Computed values

## amorphous InGaZnO4 of low density (5.24 g/cm³), O atom (bonded to 2 In and 2 Zn at 1.99 to 2.16 Å), defect-free, quenched sample 2
DFT (r2SCAN) results
remark: such values missed their lab check; a learned potential made the glass
NQCC C_Q for ¹⁷O: -2.63 MHz
η (EFG): 0.50